DFT results

Crystal & Symmetry & Case & Functional & Result \\
\hline
Al2SbP & I-42d & - & TPSS & median energy of the optical transitions 4.162 eV \\
Pb5Sn2S7 & C2/m & at 2 GPa & r²SCAN & median energy of the optical transitions 2.734 eV \\
Ga4P3As & I-42m & - & GGA-PBEsol & median energy of the optical transitions 4.216 eV \\
SnGe$_2$SiS$_8$ & P$\bar{4}$, #81 & cell parameters taken from SnGe$_2$SiSe$_8$ & GGA-PBEsol & median energy of the optical transitions 5.211 eV \\
SbTeBr & P3m1 & on the lattice of SbSeBr & HSE06+BSE & median energy of the optical transitions 3.191 eV \\
CS$_2$ & Cmce, #64 & pressurized to 1 GPa & rev-vdW-DF2 & median energy of the optical transitions 3.852 eV \\
α-Mg$_2$C$_3$ & - & pressurized to 3 GPa & r²SCAN & median energy of the optical transitions 5.166 eV \\
NaCuSe & Cmme & - & TM & median energy of the optical transitions 4.623 eV \\
RbAgSiCl$_6$ & P312, #149 & - & TASK & median energy of the optical transitions 11.81 eV \\
β-AgGaO$_2$ & - & sheared by +3.6% between the [001] and [010] axes & r²SCAN & median energy of the optical transitions 6.699 eV; energy relative to the unstrained cell 1.195 meV/atom; shear stress 0.789 GPa \\
BiF$_3$ & Cmcm, #63 & - & G0W0+BSE & median energy of the optical transitions 7.858 eV \\
2H-WTe$_2$ & - & ε_[11$\bar{2}$0] = +1.5%, uniaxial & HSE06+BSE & median energy of the optical transitions 3.250 eV \\
ZnO & P3m1, #156 & - & LAK & median energy of the optical transitions 8.691 eV \\
AgH4WNS4 & I-4 & - & rev-vdW-DF2 & median energy of the optical transitions 4.444 eV \\
La$_3$Cu$_3$Sb$_4$ & I$\bar{4}$3d, #220 & under biaxial strain of +1.5% in the (110) plane & r²SCAN & median energy of the optical transitions 2.374 eV; energy relative to the unstrained cell 4.900 meV/atom; mean in-plane stress, positive in tension 2.194 GPa \\
scheelite-type ZrSiO$_4$ & - & - & MS-PBEl & median energy of the optical transitions 9.461 eV \\